Simulation summary

Task: estimate the rev-vdW-DF2 result for the band of the Si-O stretch of O bonded to Si and W (mixed with the W-O stretch of O bonded to Si and W; one mode per cell) at the reacting site after the step O-SiMe3* + WF6 → O-WF5* + SiMe3F (earlier: SiMe3(NMe2) binds at O-H and loses NMe2 as HNMe2) on (101) surface of α-cristobalite SiO2 with 4.9 Q³ silanols/nm² (1.6 nm² cell) (remark: the product may have lower forms).
Answer: mean length of the stretching bonds 1.673 Å

Q: What does r2SCAN+rVV10 give for the band of the O-H stretch of hydrogen-bonded OH bonded to two Al (the lower in wavenumber of 2 such; one mode per cell) at the reacting site before the step O-SiMe3* + Al2Me6 → O-Al2Me5* + SiMe4 (earlier: SiMe3(NMe2) binds at O-H and loses NMe2 as HNMe2) on hydroxylated α-Al2O3(0001) (15.3 bridging OH/nm²) (1.4 nm² cell)?
A: The mean length of the stretching bonds is 0.973 Å, the Cartesian force constant between the bond's two atoms (along the bond) is 44.0 eV/Å² and the hydrogen-bond length from H to O is 2.09 Å.

Task: estimate the rev-vdW-DF2 result for the band of the antisymmetric Hf-O stretch of OH bonded to two Hf (mixed with the Hf-O stretch of O bonded to two Hf; the lower in wavenumber of 2 such; 2 modes per cell) at the reacting site after the step O-HfCl3* + H2O → O-HfCl2(OH)* + HCl (earlier: HfCl4 binds at O-H and loses Cl as HCl) on amorphous HfO2 with 6.7 OH/nm² (1.2 nm² cell) (remark: one small patch, and a learned potential made the glass; the product may have lower forms).
Answer: mean length of the stretching bonds 2.165 Å

Task: estimate the r2SCAN+rVV10 result for the band of the C-C stretch of CH bonded to two C and Pt (the 2nd highest in wavenumber of 3 such; one mode per cell) at the reacting site after the step Pt(MeCp)Me3 → C9H15Pt* + H* (Pt(MeCp)Me3 dissociates at a C-H bond of the ring's methyl) on bare Ir(111) (1.0 nm² cell) (remark: the product may have lower forms).
Answer: mean length of the stretching bonds 1.424 Å, Cartesian force constant between the bond's two atoms (along the bond) 28.4 eV/Å² and share of the named motion in the band 43 %

Q: What does r2SCAN+rVV10 give for the band of the Si-N stretch of NH2 bonded to Hf and Si (one mode per cell) at the reacting site before the step N-Hf(NH2)(NEtMe)2* + NH3 → N-Hf(NH2)2(NEtMe)* + HNEtMe (earlier: Hf(NEtMe)4 binds at N-H and loses NEtMe as HNEtMe, then NH3 replaces the grafted group's NEtMe with NH2, releasing HNEtMe) on β-Si3N4(0001) surface terminated with 6.0 NH2 and 6.0 NH per nm² (1.5 nm² cell)?
A: The mean length of the stretching bonds is 1.757 Å and the Cartesian force constant between the bond's two atoms (along the bond) is 17.2 eV/Å².

Q: What does r2SCAN+rVV10 give for the band of the Mo-O stretch of OH bonded to Mo (mixed with the bend of OH bonded to Ga; Mo-O stretch of O bonded to Ga and Mo; one mode per cell) at the reacting site after the step O-MoO2Cl* + H2O → O-MoO2(OH)* + HCl (earlier: MoO2Cl2 binds at O-H and loses Cl as HCl) on amorphous InGaZnO4 with 6.9 OH/nm² (1.2 nm² cell) (remark: one small patch, and a learned potential made the glass; the product may have lower forms)?
A: The mean length of the stretching bonds is 1.832 Å, the Cartesian force constant between the bond's two atoms (along the bond) is 26.7 eV/Å² and the share of the named motion in the band is 28 %.

Q: What does PBEsol give for the band of the Ge-H stretch of GeH bonded to Ge and two Si (one mode per cell) at the reacting site after the step Ge2H6(g) → Ge2H5* + H* (at the two atoms of one dimer (bare Ge and bare Ge)) on H/Si(001)-(2×1) (fully covered apart from the reacting sites) (2.4 nm² cell) (remark: the product may have lower forms)?
A: The mean length of the stretching bonds is 1.547 Å.

Task: estimate the rev-vdW-DF2 result for the band of the C-C stretch of CH bonded to two C and Co (the lower in wavenumber of 2 such; one mode per cell) at the reacting site after the step CoCp(CO)2 → Co(C5H5)(CO)* + CO* on bare Rh(111) (1.0 nm² cell) (remark: the product may have lower forms).
Answer: mean length of the stretching bonds 1.432 Å